First-principles data

r2SCAN+U run on lepidocrocite (iron oxyhydroxide) in Cmc21, (041) slab (remark: may be polar) finished: surface formation energy = 0.8 J/m² [experimental value: FeO(OH) (lepidocrocite (γ), Cmcm): mean surface energy 0.62 J/m² (surface enthalpy, unhydrated surface)]
DFT-r2SCAN run on (02-21)-oriented Al4B6O15 surface in R3 finished: surface formation energy = 1.2 J/m²
DFT-r2SCAN run on Zr3Ru in I-42m, (211) surface finished: surface formation energy = 1.8 J/m²
r2SCAN+rVV10 run on As4S4 (tetraarsenic tetrasulfide) in C2/c, (11-1) slab finished: surface formation energy = 0.2 J/m²
r2SCAN+rVV10 run on As2S3 in Pnma, (100) surface finished: surface formation energy = 0.2 J/m²
DFT-r2SCAN run on Ti2SnC MAX phase in P63/mmc, (0001) surface finished: surface formation energy = 1.8 J/m²
DFT-r2SCAN run on (010)-oriented PbW2O8 surface in P2/c finished: surface formation energy = 0.5 J/m²
r2SCAN+rVV10 run on (10-14)-oriented In2BiTe surface in R-3m finished: surface formation energy = 0.4 J/m²
r2SCAN+rVV10 run on (001)-oriented layered monoclinic germanium diselenide surface finished: surface formation energy = 0.1 J/m²
DFT-r2SCAN run on (103)-oriented YZnAsO surface in P4/nmm (remark: may be polar) finished: surface formation energy = 0.9 J/m²
r2SCAN+rVV10 run on (001)-oriented DyHCl2 surface in P21/m finished: surface formation energy = 0.1 J/m²
r2SCAN+U run on (10-14)-oriented rhombohedral bismuth ferrite surface finished: surface formation energy = 1.0 J/m²
DFT-r2SCAN run on HfMoO4 in Cmmm, (130) surface finished: surface formation energy = 1.3 J/m²
DFT-r2SCAN run on (101)-oriented CuInSnSe4 surface in Imma finished: surface formation energy = 0.4 J/m²
DFT-r2SCAN run on (210)-oriented Ba2LuSbO6 surface in Fm-3m finished: surface formation energy = 1.4 J/m²
DFT-r2SCAN run on (12-30)-oriented hexagonal lanthanum hydroxide surface in P63/m finished: surface formation energy = 0.5 J/m²
DFT-r2SCAN run on YScO2(O2) in Cm, (201) slab finished: surface formation energy = 1.0 J/m²
r2SCAN+U run on (311)-oriented TiV2O4 surface in Fd-3m (remark: may be polar) finished: surface formation energy = 1.6 J/m²
r2SCAN+rVV10 run on (151)-oriented V5Cr surface in Cmmm finished: surface formation energy = 3.0 J/m²
DFT-r2SCAN run on Li3Au13 in Im-3m, (211) surface finished: surface formation energy = 1.0 J/m²
r2SCAN+rVV10 run on (100)-oriented LiLuW2O8 surface in P2/c finished: surface formation energy = 0.7 J/m²
DFT-r2SCAN run on SrMnTeO6 in P312, (10-11) surface (remark: may be polar) finished: surface formation energy = 1.1 J/m²
DFT-r2SCAN run on (011)-oriented Y3Ru2Ga9 surface in Immm finished: surface formation energy = 1.3 J/m²
r2SCAN+rVV10 run on (221)-oriented In5Te3 surface in Cmcm finished: surface formation energy = 0.4 J/m²